{"compound": "orthorhombic Be₁₁NiSe₁₂", "space_group": "No. 43", "method": "r2SCANh", "maximum atomic magnetic moment μ_max [Bohr magnetons]": 1.49, "volume magnetization μ0M [T]": 0.00, "lowest energy among non-FM spin configurations, referenced to FM [meV per magnetic atom]": -2}
{"compound": "monoclinic Ag₇CuAl₇BTe₁₆", "space_group": "No. 3", "system": "(1 2 1) surface plane", "method": "r2SCAN", "γ_surf [J/m2]": 0.28}
{"compound": "trigonal Hg₄Cd₃₀Te", "space_group": "No. 143", "method": "r2SCAN+rVV10", "density [g/cc]": 8.99, "energy relative to the most stable decomposition products [meV atom⁻¹]": 31, "cohesive energy [eV per atom]": 1.30, "electronic DOS g(EF) [per eV per atom]": 0.23}
{"compound": "monoclinic BaSrSi₃O₈", "space_group": "No. 14", "method": "r2SCAN", "density [g/cc]": 3.73, "energy relative to the most stable decomposition products [meV atom⁻¹]": 25, "cohesive energy [eV per atom]": 6.31}
{"compound": "tetragonal Ba₃AcMnFeTi₂O₁₂", "space_group": "No. 141", "method": "r2SCAN", "maximum atomic magnetic moment μ_max [Bohr magnetons]": 3.90, "volume magnetization μ0M [T]": 0.00, "lowest energy among non-FM spin configurations, referenced to FM [meV per magnetic atom]": -14}
{"compound": "trigonal Sc₂Hf₃S₉", "space_group": "No. 164", "method": "r2SCAN+rVV10", "mean surface energy of the equilibrium morphology [J/m2]": 0.58, "area fraction of the dominant facet family in the Wulff shape [%]": 34, "degree of flatness of the equilibrium particle shape": 2.28, "elongation of the Wulff shape": 1, "equilibrium crystal shape (ECS) sphericity Ψ": 0.82, "E_f of a 5 nm nanoparticle [eV per atom]": -1.800}
{"compound": "monoclinic ZnNiP₂S₆", "space_group": "No. 9", "method": "r2SCAN+rVV10", "area-normalized exfoliation energy [meV/Å^2]": 17.4}
{"compound": "hexagonal NiPt₂GaSb₂", "space_group": "No. 194", "method": "r2SCAN", "magnetic moment per atom [Bohr magnetons per atom]": 0.00}
{"compound": "CsCl-type LiPd", "space_group": "Pm-3m", "method": "r2SCAN", "heat of formation [eV per atom]": -0.39}
{"compound": "cubic HoGaO₃", "space_group": "No. 206", "method": "r2SCAN", "volume per atom [Å³ per atom]": 12.1}
{"compound": "Ge15Si2", "space_group": "F-43m", "method": "HSE06", "volume per atom [Å³ per atom]": 25.8}
{"compound": "hexagonal titanium monosulphide", "space_group": "No. 187", "method": "r2SCAN", "density [g/cc]": 4.47, "energy relative to the most stable decomposition products [meV atom⁻¹]": -124, "cohesive energy [eV per atom]": 5.47, "electronic DOS g(EF) [per eV per atom]": 0.15, "experiment": "TiS (hexagonal, P63/mmc): density = 4.46 g/cm³ (theoretical density)"}